- CoAgAl (space group P3m1), +2.4% biaxial strain in the (0001) plane, other dimensions held: DFT (PBE) net moment 0.36 μB/atom